Calculated properties

formula; symmetry; case; functional; remark; surface energy [J/m2]
(001)-oriented tetragonal Sc₂MoO₆ surface; P4₂/mnm; 13.9-Å-thick slab; DFT (r2SCAN); -; 1.46
(10-10)-oriented trigonal Ba₂Pt₄InSn surface; P-3m1; 8.0-Å-thick slab; hybrid DFT (HSE06); doubtful: it includes the strain energy of another functional's geometry; 1.08
(100)-oriented monoclinic ordered TlBr₀.₈I₀.₂ surface; C2/m; 6.8-Å-thick slab; hybrid DFT (HSE06); -; 0.15
AgCl; R3m; (11-20) surface, 6.3 Å film; WC; doubtful: it includes the strain energy of another functional's geometry; 0.09
(10-10)-oriented hexagonal Co₅Ni surface; P-62m; 3.7-Å-thick slab; r2SCAN+rVV10; -; 2.93
(10-10)-oriented hexagonal Mg₃La₃Au₂In surface; P-62m; 13.1-Å-thick slab; r2SCAN+SOC; doubtful: it includes the strain energy of another functional's geometry; 1.04
YSc8; I4/mmm; (110) surface, 6.9 Å film; DFT (r2SCAN); -; 1.24
(100)-oriented tetragonal CaCu₂GeSe₄ surface; I-42m; 12.2-Å-thick slab; PET-MAD-S 1.6 (machine-learned potential); -; 0.65
(100)-oriented tetragonal ZrPd₇As₂ surface; I4/mmm; 8.1-Å-thick slab; r2SCAN+D3(BJ)-ATM; -; 1.55
(11-20)-oriented rhombohedral Mg₂Cd₃STe₄ surface; R3m; 4.5-Å-thick slab; DFT (r2SCAN); -; 0.25
(100)-oriented tetragonal MnGa₃ surface; P4₂/mnm; 9.2-Å-thick slab; DFT (PBEsol); doubtful; 1.64
(110)-oriented triclinic Gd₃CuO₆ surface; P-1; 5.9-Å-thick slab; LDA+U+SOC; doubtful: it includes the strain energy of another functional's geometry; 1.05
(100)-oriented tetragonal Pb₃SeTe₂ surface; P4/nmm; 11.3-Å-thick slab; DFT (PBEsol); doubtful; 0.35
(101)-oriented tetragonal K₂RuCl₄Br₂ surface; I4/mmm; 11.4-Å-thick slab; r2SCAN+D3(BJ)-ATM; -; 0.12
(101)-oriented tetragonal ScZrSe surface; P4/nmm; 10.4-Å-thick slab; PET-OMat-S (machine-learned potential); -; 1.37
(10-10)-oriented trigonal V₂W surface; P-3m1; 7.3-Å-thick slab; DFT-LDA; doubtful: it includes the strain energy of another functional's geometry; 3.25
(11-20)-oriented hexagonal ordered YAs₀.₅Sb₀.₅ surface; P6₃/mmc; 10.4-Å-thick slab; hybrid DFT (HSE06); doubtful: it includes the strain energy of another functional's geometry; 1.17
(010)-oriented monoclinic Ag₂HgGeSeTe₃ surface; Cm; 8.9-Å-thick slab; vdW-DF2; doubtful: it includes the strain energy of another functional's geometry; 0.26
(010)-oriented monoclinic SrRhBi surface; P2₁/m; 6.8-Å-thick slab; DFT (PBEsol); -; 0.96
tetragonal NiGe (nickel germanide); P4/nmm; (001)-oriented surface, 4.8-Å-thick slab; PET-OMat-S (machine-learned potential); -; 0.86
cubic Pt₃O₄ (platinum(II,IV) oxide); Pm-3n; (111)-oriented surface, 8.1-Å-thick slab; SOGGA; -; 1.70
(010)-oriented orthorhombic TaNb₂W₂Si₁₀ surface; Fmmm; 8.0-Å-thick slab; vdW-DF2; doubtful: it includes the strain energy of another functional's geometry; 1.59
YNiGe3; Cmmm; (100) surface, 8.1 Å film; hybrid DFT (HSE06); doubtful: it includes the strain energy of another functional's geometry; 1.23
(101)-oriented tetragonal RuCuAl₄ surface; P4/mmm; 10.0-Å-thick slab; DFT-LDA; doubtful: it includes the strain energy of another functional's geometry; 1.37